| Formula | Case | Functional | Remark | min E_seg vs. substitutional solute in bulk W (E_seg < 0: segregation favored) [eV] |
|---|---|---|---|---|
| P at the W Σ3 (111) symmetric tilt GB with [1-10] tilt axis (bcc) | solute coverage of one atom per 0.70 nm² | r²SCAN | this method missed its lab check | -2.90 |